Calculated properties

| formula | system | method | remark | result |
|---|---|---|---|---|
| vacuum-separated Hf0.5Zr0.5O2 (001) slab containing 4 cation planes and constructed from the tetragonal structure (space group P42/nmc) | indexed on a 3.6 × 3.6 × 5.2 Å cell, Hf and Zr in alternate planes, with 2 × (O replaced by 2 F) on each face per 26 Å² cell | one-shot HSE06 on r2SCAN+rVV10 orbitals and geometries | not checked against measurements; the film left that phase as it relaxed, and what it became depends on the search | surface excess energy per unit area, averaged over the top and bottom surfaces and referenced to the crystal and free HF and H2O at 0 K -1.382 J/m2; E_rel w.r.t. bulk monoclinic P21/c, HF(g) and H2O(g) at 0 K -427.3 meV per cation |
| a free-standing (001) film of 5 cation layers cut from polar orthorhombic (Pca21) ZrO2 | polar axis c, bare, faces named by its polarization as cut | r2SCAN on r2SCAN+rVV10 geometries | not checked against measurements; the film left that phase as it relaxed, and what it became depends on the search | slab energy in excess of the bulk crystal divided by the total area of both surfaces 1.521 J/m2; energy measured from that of the bulk P21/c monoclinic structure 556.9 meV per cation; vacuum level offset ΔE_vac (positive polar face minus negative polar face) -0.04 eV |
| substrate-free HfO2 film with a thickness of 3 cation layers, cut parallel to the (111) plane of the polar Pca21 crystal | polar axis c, with 4 × (O replaced by 2 F) on each face per 45 Å² cell | HSE06 on r2SCAN+rVV10 geometries | not checked against measurements; includes the effect of the field from its faces' net charge; it may have no barrier to the lower form; only metastable | surface excess energy per unit area, averaged over the top and bottom surfaces and referenced to the crystal and free HF and H2O at 0 K -0.771 J/m2; E_rel w.r.t. bulk monoclinic P21/c, HF(g) and H2O(g) at 0 K -287.6 meV per cation; total-energy change per oxygen atom of the bare film replaced by 2 F, with uptake of HF and release of H2O (exothermic if negative) -1.441 eV |